Calculated properties

At the r²SCAN+rVV10 level, the reaction Mo(CO)6 → MoC6O6* (in which its C bonds to the surface's O) on aminated (001) surface of monoclinic HfO₂ with bridging NH₂ and OH densities of 3.8 and 3.8 nm⁻², respectively (1.06 nm² cell) (remark: not checked against measurements; the slab has a lower form) shows a ΔE, separated reactants → adsorbed products of -0.37 eV.

According to r²SCAN+rVV10, the reaction [C6H5O]* + MoCl5 → Cl* + [C6H5O]MoCl4 at a full inhibitor layer of phenol (bound by phenol → C6H5O* + H*; 1.7 per nm²) on a-Si₃N₄ surface bearing 4.3 NH₂ groups and 4.3 NH groups per nm² (1.16 nm² cell) (remark: not checked against measurements; its edge-sharing tetrahedra may be unusually reactive; one patch of a glass that a learned potential made; the slab has a lower form) has a ΔE, separated reactants → adsorbed products of -0.98 eV and a reaction energy including product desorption, relative to the separated reactants of 0.11 eV.